First-principles data

Compound	Symmetry	Case	Functional	Remark	Result
ZnCu₄	#87	(110)-oriented surface, thickness t = 8.2 Å	rSCAN	doubtful: it includes the strain energy of another functional's geometry	surface energy 1.79 J/m2
GeS	-	ultrathin sheet	DFT (PBEsol)	doubtful	lattice constant b 3.984 Å
ZrHfO₄	#11	-	DFT (PBE)	-	mean distance from Zr to its 4 nearest neighbours 2.074 Å
WNbVMoO10	Pmm2	-	CHGNet 0.3.0 (machine-learned potential)	-	highest zone-centre vibration of the computed cell 811.3 cm⁻¹
FeV	-	slab cut parallel to the (110) plane, approximately 10 Å thick, with Al on the outermost V sites	DFT (PBEsol)	-	computed band gap 0.00 eV
Sn2TeS2Se	Cm	sheet, 1 layer	r2SCAN+rVV10	-	density of states within about 0.2 eV of the Fermi level 0.160 states/eV per atom
NbVS₄	#187	Co_V defect, 1 out of 4	PBE+D3(BJ)	-	substitution energy 1.77 eV
Hg2ZnS3	P3m1	neutral Zn vacancy, 24-atom cell	DFT (PBE)	-	mean outward shift of the defect site's first shell of neighbours 0.016 Å; largest shift of a host atom 0.160 Å
ZnNiAs₂Te₂	#31	(100)-oriented surface, thickness t = 8.7 Å	DFT (PBEsol)	-	work function 4.53 eV
Ge₄SSe₃	#26	ultrathin sheet, 2L	HSE06@PBE	doubtful	electron affinity 3.29 eV
antifluorite Li₂S	-	(111)-oriented surface, thickness t = 13.2 Å	TPSS	-	electron affinity 0.96 eV
NbTi₂HfN₄	#156	neutral V_Hf defect, 32 atoms/cell	DFT (PBE)	-	mean outward shift of the defect site's first shell of neighbours 0.057 Å; largest shift of a host atom 0.062 Å